[HSE06 on r²SCAN geometries] amorphous InGaZnO4 (a-InGaZnO4), O atom (bonded to 2 In and 1 Ga; 3.07 Å from the defect) at an O vacancy holding one H (charge -1; as H on metal; the missing O was bonded to 3 In and 1 Ga; nearest metals Ga at 1.5 Å, Zn at 1.9 Å, Ga at 2.2 Å, Zn at 3.2 Å and Ga at 3.3 Å) (remark: such values missed their lab check; a learned potential made the glass; metals trap two of the electrons, and in HSE06 such forms are almost never as stable as charge +1): ¹⁷O QCC (C_Q) = -5.64 MHz
[r²SCAN] Ru1 Ti1 (Pm-3m), W diffusing by the vacancy mechanism, on Ru's site, paired with a vacancy of Ru (remark: not checked against measurements): vacancy–solute binding energy, positive for attraction = -0.08 eV
[ωB97M-V//ωB97X-D3(BJ)] gaseous MoO2(OMe), name: methoxodioxomolybdenum: Mo 4d character of the orbital vacated on vertical ionization = 56 %, O 2p character of the orbital vacated on vertical ionization = 20 %, Mo 5s character of the orbital vacated on vertical ionization = 19 %, share of the vertical-ionization hole orbital not accounted for by the isolated atoms' occupied shells = 6 %, RMS radius of the vertically ionized orbital = 1.4 Å
[rev-vdW-DF2//PBE0-D3(BJ)] gas-phase reaction SiH3Br → SiH2 + HBr (remark: not checked against measurements): molar reaction enthalpy at 298 K = 302.3 kJ/mol
[LDA on r²SCAN+rVV10 geometries] slab model of the orthorhombic Pca21 HfO2 (011) surface (free-standing, 4 cation layers), polar axis c, with 1 × (F⁻ added on the positive face and O replaced by F on the negative face) per 37 Å² cell (remark: not checked against measurements): surface energy per unit area (mean of both faces, relative to the crystal and free HF and H2O at 0 K) = 1.0 J/m², ΔE vs. bulk m-phase (P21/c) and free HF and H2O at 0 K = 651.7 meV per cation, total energy of the corresponding bulk phase relative to the bulk m-phase (P21/c) = 48.6 meV per cation, formation energy per surface charge pair from the bare film and HF, with H2O as byproduct (negative values are favorable) = -4.437 eV, vacuum level offset ΔE_vac (positive polar face minus negative polar face) = 1.74 eV
[scalar-relativistic MP2] two-atom system of uncharged Mn and Ir in free space, lowest electronic state found, head-on collision, by centre-of-mass energy (remark: not checked against measurements; lacks spin-orbit coupling, which matters here): distance of closest approach at 30 eV = 1.278 Å, distance of closest approach at 100 eV = 1.062 Å
[r²SCAN ΔSCF] wurtzite AlN (P6_3mc), Hf_Al defect, charge +1, atom: Al with 4 N at 1.88 to 1.96 Å, 4.9 Å from the defect (remark: such values missed their lab check, which had only other elements): Al 2p core-level binding energy shift from the defect-free crystal = 0.57 eV, Al 2p BE shift due to initial-state effects, relative to the perfect lattice = 0.60 eV, final-state term of the Al 2p CLS (referenced to the defect-free bulk) = -0.03 eV
[PBEsol on r²SCAN+rVV10 geometries] slab model of the tetragonal Hf0.5Zr0.5O2 (112) surface (P42/nmc, free-standing, 8 cation layers), indexed on a 3.6 × 3.6 × 5.2 Å cell, Hf and Zr in alternate planes, with 1 H2O taken up on each face per 37 Å² cell (remark: not checked against measurements; it may have no barrier to the lower form; sensitive to the arrangement of H; only metastable): size of the vacuum-level shift from one face to the other = 0.22 eV
[r²SCAN+rVV10 on rescaled rev-vdW-DF2 geometries] S replacing one Rh atom at a depth of 3.3 Å in Si-terminated RhSi(011) (MnP structure), axes b < a < c (remark: the same calculation in rev-vdW-DF2 missed its lab check on pure metals): substitution energy ΔE_sub (S reservoir: H2S gas minus H2, Rh reservoir: solid Rh) = 3.07 eV
[transition-state theory on rev-vdW-DF2//r²SCAN+rVV10] amorphous SiO2 film surface with an areal OH density of 4.1/nm², reaction MoF6 → MoF5* + F* at a full inhibitor layer of ethanol (bound by EtOH + OH* → C2H5O* + H2O; 3.4 per nm²), less one molecule per cell,, 1.45 nm² cell, gas at 10 Pa (remark: not checked against measurements; one patch of a glass that a learned potential made; the slab has a lower form; with estimated vibrations): log10 k_fwd (k_fwd in s⁻¹, adsorbed reactant) at 400 °C = 3.7
[LDA] TiO2/GeO2 superlattice (rutile phase, (100) stacking), 2 and 2 cation planes in turn, stress-free, space group Pmn21, the ideal rutile cell's axes, single domain at 0 K and fixed strain (remark: the same calculation in r2SCAN+rVV10 missed its lab check; undoped rutile TiO2 comes out much too soft): out-of-plane dielectric constant between fields of ±1 MV/cm = 25.3, out-of-plane polarisation induced by a field of 1 MV/cm = 2.15 μC cm⁻², energy storage density (ESD) for a cross-plane field of 1 MV/cm = 1.07 J/cm³
[HISS + transition-state theory with a kT/h prefactor] an O vacancy near the interface of amorphous Al2O3 on amorphous InGaZn4O7, 0.2 Å into the amorphous Al2O3 from interface 1, total charge 0, reaction: the O vacancy + H2 → 2 H on its cations (remark: one path at one site in one model; not checked against measurements): log10(k_f/s⁻¹) with zero-point energy correction at 125 °C = 7.3, log10(k_f/s⁻¹) with zero-point energy correction at 400 °C = 9.8, log10 of the ZPE-corrected reverse rate constant in s⁻¹ at 125 °C = -7.2, log10 of the ZPE-corrected reverse rate constant in s⁻¹ at 400 °C = 1.2